First-principles data

Calculations on an O atom (bonded to O and Si of the surface; accepting an H bond from O) of adsorbed atomic O on (101)-oriented α-cristobalite SiO<sub>2</sub> with surface concentrations of 2.4 × 10¹⁴ OSi(CH3)3/cm² and 2.4 × 10¹⁴ OH/cm² (coverage 0.61 × 10¹⁴ cm⁻²) with r2SCAN on r2SCAN+rVV10 geometries (remark: one of several forms of this termination; at best metastable, as a reacted form is lower; a bond of the surface opens; less sure, as electrons probably drifted into a level that the hole pulls down) yield an atoms-in-molecules (AIM) charge on O with the core vacancy present and its charge counted of -0.47 e and a gain in QTAIM electron population of the adsorbate due to the core hole (exaggerates the charge transfer) of 0.65.
Calculations on a surface O atom (bonded to 2 Hf, and to Si of the adsorbate; 0.1 Å above the adsorbate-free surface's top heavy atom) beside reacted Si2H6 (split into SiH3 (on O) and SiH3 (on Hf)) on bare monoclinic HfO2(-111) (coverage 0.76 per nm²) with r2SCAN on r2SCAN+rVV10 geometries (remark: other products may be lower) yield a ground-state Bader charge of O of -1.51 e and an atoms-in-molecules (AIM) charge on O with the core vacancy present and its charge counted of -0.89 e.
With r²SCAN, we obtain for a pair made of a missing oxygen atom and silicon at the gallium position in InGaZnO<sub>4</sub> (space group P2/m, No. 10) (Ga/Zn row ordering, q = +1, O site with 2 × Ga at 1.88–2.15 Å and 2 × Zn at 1.97 Å) (remark: the vacancy's electrons may be shared out unevenly) a net Bader charge of one oxygen atom located 3.3 Å from the centre of the defect of -1.29 e, an average Bader charge of 2 Ga atoms 3.4 Å from the defect center of 1.93 e, an average Bader charge of 3 O atoms 3.4 Å from the defect center of -1.29 e and an average Bader charge of 3 O atoms 4.1 Å from the defect center of -1.29 e.
With r²SCAN, we obtain for C on O's site next to Si on Al's site in α-Al2O3 (space group R-3c) (charge -1) an average Bader charge of 2 O atoms 3.0 Å from the defect center of -1.69 e, a net Bader charge of one oxygen atom located 3.1 Å from the centre of the defect of -1.68 e, a net Bader charge of one aluminum atom located 3.2 Å from the centre of the defect of 2.51 e, a net Bader charge of one oxygen atom located 3.4 Å from the centre of the defect of -1.68 e and a net Bader charge of one oxygen atom located 3.5 Å from the centre of the defect of -1.68 e.
Calculations on a vacancy of O next to interstitial H in bixbyite In2O3 (space group Ia-3) (charge +1) with r²SCAN (remark: the H fills the vacancy) yield a net Bader charge of one oxygen atom located 3.3 Å from the centre of the defect of -1.28 e, a net Bader charge of one oxygen atom located 3.6 Å from the centre of the defect of -1.28 e and a net Bader charge of one oxygen atom located 3.7 Å from the centre of the defect of -1.28 e.
With r²SCAN, we obtain for Na on Zn's site next to Si on Zn's site in wurtzite ZnO (space group P63mc) (charge +1) a net Bader charge of one oxygen atom located 1.1 Å from the centre of the defect of -1.51 e, an average Bader charge of 2 O atoms 2.3 Å from the defect center of -1.49 e, an average Bader charge of 2 O atoms 2.7 Å from the defect center of -1.29 e, a net Bader charge of one zinc atom located 2.8 Å from the centre of the defect of 1.28 e, a net Bader charge of one oxygen atom located 3.2 Å from the centre of the defect of -1.49 e and an average Bader charge of 2 O atoms 3.6 Å from the defect center of -1.28 e.